First-principles data

Calculations on Ge1 Si3 (P-4m2, No. 115) (at a pressure of 1.5 GPa) with GW (G0W0@PBE) yield a calculated minimum direct band gap of 1.085 eV. With PET-MAD-S 1.6 (machine-learned potential), we obtain for InGaF6 (indium gallium fluoride) (R-3, No. 148) an atomic volume of 12.9 Å3/atom. With optB88-vdW, we obtain for Pb4 S1 Sn1 Te4 (R-3m, No. 166) (+2% (10-10) biaxial strain) an atomic volume of 33.6 Å3/atom. Calculations on CaCuTeF (P4/nmm) (+1.5% biaxial strain in the (001) plane) with r2SCAN yield a ΔE vs. the undeformed cell of 2.522 meV per atom and an average in-plane stress (σxx + σyy)/2 (tensile > 0) of 1.397 GPa. Calculations on Cs2TlCl3 (Immm) (+0.75% biaxial strain in the (001) plane) with HSE06 yield a calculated bandgap of 5.00 eV. With rev-vdW-DF2, we obtain for TiTaGaC (P-3m1) (remark: doubtful: it includes the strain energy of another functional's geometry) a heat of formation of -0.70 eV/atom. Calculations on Ca3Fe2PbO9 (calcium iron lead oxide) (P-3m1, No. 164) with mBEEF yield a net magnetic moment μ of 0.40 μ_B/atom. Calculations on Fe2Al (P-3m1) with r2SCAN yield a calculated bandgap of 0.00 eV. Calculations on CuCd2GaS4 (copper cadmium gallium sulfide) (I-4, No. 82) with r2SCAN (remark: without LO-TO splitting) yield a maximum zone-center phonon frequency (no LO-TO splitting) of 344 cm⁻¹. With DD-r²SCANH+SOC, we obtain for Cd1 F6 Si1 (R-3, No. 148) a calculated minimum direct band gap of 11.68 eV. With PBEsol, we obtain for Y4Se3S3 (Pmc21) a lowest zone-center optical phonon frequency (negative if imaginary) of 49.09 cm⁻¹. With r2SCAN, we obtain for TiPdCu (I4mm) (on the lattice of HfPdCu) a density of states N(E) averaged over approximately EF ± 0.2 eV of 0.552 states/eV per atom, an average vF of 3.251 10⁵ m/s, a direction-averaged ωp of 3.522 eV, an ab-plane unscreened plasma frequency of 3.669 eV, an intraband plasma frequency ωp (E ∥ c) of 3.207 eV and a mean ρ0 × λ over crystal directions of 15.88 10⁻¹⁶ Ω m².